Calculated properties

Rh(PF$_{3}$)* → Rh* + PF$_{3}$* on the Rh(211) surface | rev-vdW-DF2 (remark: this method missed its lab check; no saddle, as the path falls straight to the products) | forward barrier on the proposed reaction coordinate, measured from the adsorbed reactant: 0.11 eV
Al(CH$_{3}$)BrCl* → Al(CH$_{3}$)Br* + Cl* on the Al-terminated Al$_{3}$Ta(110) surface | optB88-vdW//rev-vdW-DF2 (remark: the same calculation in rev-vdW-DF2 missed its lab check; no saddle was found on the path; the top lies below the separated reactants or products) | forward barrier on the proposed reaction coordinate, measured from the adsorbed reactant: 0.38 eV | maximum energy along the proposed reaction path, relative to the gas-phase reactant: -1.66 eV
reaction Ir(cyclo[CCH2CH2CHCHCH2CH2CH])(Cp)* → Ir(Cp)* + cyclo[CCH2CH2CHCHCH2CH2CH]* on Ir(111) | rev-vdW-DF2 (remark: this method missed its lab check; no saddle was found on the path) | forward barrier on the proposed reaction coordinate, measured from the adsorbed reactant: 1.39 eV
elementary step MoF$_{6}$* → MoF$_{5}$* + F* on F-covered Mo(110) with 7.1 preadsorbed F atoms per nm², lateral cell area: 1.12 nm² | RPBE//rev-vdW-DF2 (remark: the layer rearranges into a higher form than its reference, and a lower one may exist; an adsorbed state may be short-lived; no saddle, as the path falls straight to the products; further bonds break past the saddle) | forward barrier on the proposed reaction coordinate, measured from the adsorbed reactant: 0.73 eV
the reaction SiH3SiH2* → SiH3* + SiH2* on Si-terminated CoSi2(111) | optB88-vdW//rev-vdW-DF2 (remark: the same calculation in rev-vdW-DF2 missed its lab check; a bond is so stretched that an adsorbate may be little more than its pieces; no saddle was found on the path) | forward barrier on the proposed reaction coordinate, measured from the adsorbed reactant: 0.01 eV
the reaction SiHOH* → SiOH* + H* on Ru(0001) | rev-vdW-DF2 (remark: this method missed its lab check; a bond is so stretched that an adsorbate may be little more than its pieces; no saddle was found on the path) | forward barrier on the proposed reaction coordinate, measured from the adsorbed reactant: 0.00 eV
W(cyclo-CCHCHCHCH)* → W* + cyclo-CCHCHCHCH* on W(110) | rev-vdW-DF2 (remark: this method missed its lab check; no saddle, and the path may rise further) | forward barrier on the proposed reaction coordinate, measured from the adsorbed reactant: 0.42 eV
dissociation of cyclo[CH(SiI)CHCHCHCH]* into cyclo[CH(Si)CHCHCHCH]* and I* on Si-terminated C54-TiSi$_{2}$(111) | optB88-vdW//rev-vdW-DF2 (remark: the same calculation in rev-vdW-DF2 missed its lab check; no saddle, as the path falls straight to the products) | forward barrier on the proposed reaction coordinate, measured from the adsorbed reactant: 0.33 eV
the reaction SiBrCH3* → SiCH3* + Br* on Si-terminated hexagonal MoSi2(10-11) | rev-vdW-DF2 (remark: this method missed its lab check; the surface itself rearranges; no saddle, as the path falls straight to the products; the top lies below the separated reactants or products) | forward barrier on the proposed reaction coordinate, measured from the adsorbed reactant: -0.01 eV
CHOH* dissociation to COH* + H* on the CoAl(110) surface exposing both Al and Co | rev-vdW-DF2 (remark: this method missed its lab check; no saddle, as the path falls straight to the products; the top lies below the separated reactants or products) | forward barrier on the proposed reaction coordinate, measured from the adsorbed reactant: -0.08 eV
reaction Al(C$_{2}$H$_{5}$)$_{2}$Br* → Al(C$_{2}$H$_{5}$)Br* + C$_{2}$H$_{5}$* on Al-terminated γ-TiAl(110) | optB88-vdW//rev-vdW-DF2 (remark: the same calculation in rev-vdW-DF2 missed its lab check; no saddle, as the path falls straight to the products; the top lies below the separated reactants or products) | forward barrier on the proposed reaction coordinate, measured from the adsorbed reactant: -0.02 eV | maximum energy along the proposed reaction path, relative to the gas-phase reactant: -1.54 eV